Compound	System	Functional	Remark	Thermochemical threshold energy at 0 K [eV]
dissociative electron capture by gaseous WFCl₃ to give WFCl₂⁻ and atomic chlorine	-	CCSD(T)//ωB97X-D3(BJ)	not checked against measurements; a ground state's spin is unsure	2.18
gas-phase ion-pair formation e⁻ + ZnEt2(NMe3) → ZnEt(NMe3)⁺ + C2H5⁻ + e⁻	-	B2GP-PLYP-D3(BJ)//ωB97X-D3(BJ)	not checked against measurements	7.74
EI fragmentation Si₂H₅(NiPr₂) + e⁻ → [SiH₃]⁺ + SiH₂(NiPr₂) + 2e⁻ (gas phase)	parent molecule: (diisopropylamino)disilane	r2SCAN-D4//ωB97X-D3(BJ)	not checked against measurements	11.22
the gas-phase dissociative ionization e⁻ + Ga(O2CH) → Ga + O2CH⁺ (rearranged) + 2 e⁻	-	r2SCAN-D4//ωB97X-D3(BJ)	not checked against measurements	12.34
the gas-phase ion-pair formation e⁻ + ZrF4(NHMe2) → ZrF3(NHMe2)⁺ + F⁻ + e⁻	-	r2SCAN-D4//ωB97X-D3(BJ)	not checked against measurements	9.11
gas-phase dissociative ionization e⁻ + tBuF → CH3CFCH3⁺ + CH3 + 2 e⁻	parent molecule: tert-butyl fluoride	ωB97M-V//ωB97X-D3(BJ)	-	10.80
gas-phase ion-pair formation e⁻ + GeCl2(OEt) → GeCl2⁻ + OEt⁺ (rearranged) + e⁻	-	ωB97M-V//ωB97X-D3(BJ)	not checked against measurements	6.44
gas-phase dissociative electron attachment e⁻ + SiMe2Br2 → SiMe2Br⁻ + Br	-	ωB97M-V//ωB97X-D3(BJ)	not checked against measurements	2.43